Computed values

DFT (r2SCAN) run on F2 Mn2 O1 Se2 Sr2 (I4/mmm), (101)-layered antiferromagnetic order finished: magnetization M = 0.00 μB per atom
rMGGAC run on Cr1 Ga1 Pt1 (P3m1) finished: magnetization M = 1.36 μB per atom